Simulation summary

Task: estimate the DFT-r2SCAN result for trigonal BCN (P3m1, #156).
Answer: density ρ 3.49 g/cc, decomposition energy (negative if stable) 216 meV per atom and cohesive energy per atom 6.90 eV per atom
Experiment gives BCN (hexagonal) a density of 2.221 g/cm³ (powder, X-ray density, sample 3 of 3, X-ray diffraction).

Task: estimate the r2SCAN+rVV10 result for trigonal ordered Zr0.5Ti0.5Te2 (P-3m1, #164).
Answer: density ρ 6.20 g/cc, decomposition energy (negative if stable) 11 meV per atom, cohesive energy per atom 4.42 eV per atom and density of states at the Fermi level 0.34 per eV per atom

Task: estimate the r2SCAN+rVV10 result for tetragonal RaHfSeS2 (I4/mcm, #140).
Answer: density ρ 7.01 g/cc, decomposition energy (negative if stable) 11 meV per atom and cohesive energy per atom 5.49 eV per atom

Task: estimate the r2SCAN+rVV10 result for orthorhombic KTaSeF4 (Cmc21, #36).
Answer: density ρ 4.69 g/cc, decomposition energy (negative if stable) 42 meV per atom and cohesive energy per atom 5.15 eV per atom

Q: What does DFT-r2SCAN give for hexagonal plutonium trichloride (PuCl3) (P63/m, #176)?
A: The density ρ is 5.71 g/cc, the decomposition energy (negative if stable) is -154 meV per atom and the cohesive energy per atom is 4.24 eV per atom.
In the lab, it shows a density of 5.7 g/cm³ (hexagonal, 293 K).

Task: estimate the r2SCAN+rVV10 result for vacancy-ordered double perovskite potassium hexachlorotitanate.
Answer: density ρ 2.48 g/cc, decomposition energy (negative if stable) -80 meV per atom and cohesive energy per atom 3.78 eV per atom
Experiment gives it a density of 2.4 g/cm³ (298 K).

Task: estimate the DFT-r2SCAN result for tetragonal CaInAlS4 (I-4, #82).
Answer: density ρ 3.08 g/cc

Task: estimate the r2SCAN+rVV10 result for monoclinic thallium tetrachloroaurate (TlAuCl4) (C2/c, #15).
Answer: density ρ 5.54 g/cc, decomposition energy (negative if stable) 41 meV per atom and cohesive energy per atom 2.66 eV per atom

Task: estimate the DFT-r2SCAN result for orthorhombic Y3Pt (Pnma, #62).
Answer: density ρ 6.84 g/cc, decomposition energy (negative if stable) -7 meV per atom, cohesive energy per atom 5.27 eV per atom and density of states at the Fermi level 0.97 per eV per atom

Q: What does DFT-r2SCAN give for strontium carbide-II (C2/c, #15)?
A: The density ρ is 3.21 g/cc and the cohesive energy per atom is 5.82 eV per atom.
As measured, SrC2 (tetragonal, I4/mmm) has a density of 3.2 g/cm³.

Task: estimate the DFT-r2SCAN result for cubic AuSnSb (P213, #198) (non-spin-polarized).
Answer: density ρ 9.70 g/cc, cohesive energy per atom 3.18 eV per atom and density of states at the Fermi level 0.32 per eV per atom

Task: estimate the DFT-r2SCAN result for ZrTi2Ta (C2/m).
Answer: density ρ 8.09 g/cc, cohesive energy per atom 5.59 eV per atom and density of states at the Fermi level 1.488 per eV per atom

Q: What does rev-vdW-DF2 give for monoclinic TaOI2 (C2/m, #12)?
A: The density ρ is 6.93 g/cc and the decomposition energy (negative if stable) is -27 meV per atom.

Q: What does r2SCAN+rVV10 give for orthorhombic rubidium disulfide (Rb2S2) (Immm, #71)?
A: The density ρ is 2.68 g/cc, the decomposition energy (negative if stable) is 15 meV per atom and the cohesive energy per atom is 3.04 eV per atom.
Experiment gives Rb2S2 (phase not stated) a density of 2.79 g/cm³.

Task: estimate the DFT-r2SCAN result for tetragonal Hf2CuSb3 (P-4m2, #115).
Answer: density ρ 10.02 g/cc, decomposition energy (negative if stable) 53 meV per atom, cohesive energy per atom 4.44 eV per atom and density of states at the Fermi level 0.49 per eV per atom

Q: What does r2SCAN+D4 give for monoclinic niobium dioxide chloride (NbO2Cl) (P21/m, #11)?
A: The density ρ is 3.60 g/cc and the decomposition energy (negative if stable) is 16 meV per atom.